compound	case	method	remark	minimum E_seg with respect to an equivalent bulk RuAl site (negative if bound) [eV]
CsCl-type RuAl bicrystal with Ta-for-Al substitution at its Σ5 (310)[001] symmetric tilt boundary	solute concentration per unit boundary area: 1.18 nm⁻²	r²SCAN	not checked against measurements; the solute's site lies off the boundary plane	0.32